First-principles data

crystal, symmetry, case, functional, net μ_spin per cell [μ_B], largest local magnetic moment (spin contribution) [μ_B]
CsCNS, Pnma, "Al substituting for C, 1 in 8", DFT-r2SCAN, 1, 0.572
monoclinic HfSn₃O₈, "C2/m, no. 12", "N_O center (site 3 of 3), 6.25% N substitution", DFT-PBE, 1, 0.688
Na3SbO3, I-43m, "neutral Sb vacancy, 28-atom cell", AM05, 3, 0.675
monoclinic Sc₃In₂N₅, "C2/m, no. 12", "Nᵢ[0] center, supercell of 30 atoms", PW91, 1, 0.306